Computed values

* HNMe2 adsorbed on aminated monoclinic HfO2(001), with 3.8 bridging NH2 and 3.8 bridging OH per nm², coverage 0.95 per nm², intact: r2SCAN+rVV10 (remark: not checked against measurements; the surface is metastable, as it has a lower form) binding energy to the surface (negative if bound) -0.89 eV